DFT-r2SCAN predicts that Zr impurity in V2N (P-31m) (Δμ_i ≤ 0 and vacancy E_f ≥ 0 as the only bounds on the rich limits, no limits from other compounds) (remark: this method missed its lab check) has an equilibrium activation energy for diffusion by the V vacancy mechanism, relative to its most stable site (V-rich limit) of 5.08 eV and an equilibrium activation energy Q for diffusion via V vacancies in the N-rich limit, measured from its lowest-energy site of 3.44 eV.